DFT results

compound  symmetry  system  method  remark  ΔE_f [eV]
La3Ru2Zn9  C2/m  neutral O interstitial, 28-atom cell, from the pure elements  DFT-PBEsol  -  -3.56
CaSn2Sb  P4/mmm  neutral antisite Sb on the Sn sublattice, 32-atom cell, chemical potentials of the pure elements  DFT (r2SCAN)  -  -0.06
Nb4SnC2S  P-6m2  neutral antisite C on the S sublattice, 32-atom cell, chemical potentials of the pure elements  r2SCAN+rVV10  -  2.11
TaW7  P-4m2  neutral W vacancy (site 1 of 3), supercell of 32 atoms, under tungsten-rich conditions  r2SCAN+SOC  doubtful: it includes the strain energy of another functional's geometry  4.34
Ba2Ag4SbAs3  P-4m2  neutral Ba vacancy, 30-atom cell, chemical potentials of the pure elements  hybrid DFT (HSE06)  doubtful: it includes the strain energy of another functional's geometry  4.51
lambda-MnO2  -  neutral Mn vacancy, supercell of 24 atoms, under oxygen-rich conditions  GAM  not the ground state; doubtful: it includes the strain energy of another functional's geometry  3.67
La2ZnIn  P4/mmm  neutral In vacancy, 32-atom cell, chemical potentials of the pure elements  hybrid DFT (HSE06)  doubtful: it includes the strain energy of another functional's geometry  1.73
ordered PtS0.5Se1.5  P3m1  neutral S vacancy, 24-atom cell, chemical potentials of the pure elements  optB88-vdW  doubtful: it includes the strain energy of another functional's geometry  2.05